Computed values

Calculations on the reaction Zr(NMe2)4 → Zr(NMe2)3* + NMe2* (Zr(NMe2)4 = tetrakis(dimethylamido)zirconium) at a full inhibitor layer of butanethiol (bound by BuSH → C4H9S* + ½ H2; 6.1 per nm²) on pristine W(110) (in-plane cell area 1.48 nm²) with rev-vdW-DF2//r2SCAN+rVV10 (remark: not checked against measurements; a surface atom is drawn up, over an unknown barrier; from a constrained structure, not a true saddle) yield a transition-state level, with the zero of energy at the separated reactants of 8.30 eV, an E_a from the adsorbed state of 8.73 eV and an increase in TS energy caused by the inhibitor, relative to the uninhibited surface, each at its best site of 11.46 eV.

With RPBE//r2SCAN+rVV10, we obtain for the reaction C2H2N3* + H2O → triazole + OH* at a full inhibitor layer of 1,2,4-triazole (bound by triazole → C2H2N3* + ½ H2; 5.4 per nm²) on pristine Cu(111) (in-plane cell area 1.48 nm²) (remark: r2SCAN+rVV10 missed its lab check on layers' densities and losses; from a constrained structure, not a true saddle) a transition-state level, with the zero of energy at the separated reactants of 0.72 eV.

With HSE06-D3(BJ)//r2SCAN+rVV10, we obtain for the reaction O-H* + ZrCl4 → O-ZrCl3* + HCl at a full inhibitor layer of (dimethylamino)trimethylsilane (bound by SiMe3(NMe2) + H* → SiC3H9* + C2H7N; 2.5 per nm²), less one molecule per cell, on OH-terminated amorphous HfO2 (6.7 OH nm⁻²) (in-plane cell area 1.19 nm²) (remark: not checked against measurements; one patch of a glass that a learned potential made) a transition-state level, with the zero of energy at the separated reactants of -1.65 eV, an E_a from the adsorbed state of 0.82 eV, an increase in TS energy caused by the inhibitor, relative to the uninhibited surface, each at its best site of 0.22 eV, a reaction energy to the adsorbed products, relative to the separated reactants of -1.96 eV and a reaction energy between isolated reactants and isolated products of -1.64 eV.